{"compound": "Bi2VSe4", "space_group": "C2/m", "method": "r2SCAN+rVV10 shifted to the HSE06 gap", "refractive index at 589 nm (perpendicular to the ab plane)": 3.28, "refractive index at 589 nm (along a)": 3.94, "refractive index at 589 nm (along b)": 4.10}
{"compound": "HfTi4Se8", "space_group": "R-3m", "method": "r2SCAN meta-GGA", "states at the Fermi level [per eV per atom]": 0.43}
{"compound": "ordered ZrAgGe0.5Si0.5As", "space_group": "P-4m2", "method": "r2SCAN meta-GGA", "nearest neighbours (Ag–Ag) [Å]": 2.66, "nearest neighbours (Ge–Si) [Å]": 2.66, "nearest neighbours (Zr–As) [Å]": 2.81}
{"compound": "BaMg2(PO4)2", "space_group": "P-3", "method": "r2SCAN meta-GGA", "distance to the next valence band [eV]": 0.00}